First-principles data

According to r2SCAN meta-GGA, the interface between CoZn₁₃ and 3C-SiC(100) has an interfacial energy γ of 1.87 J/m².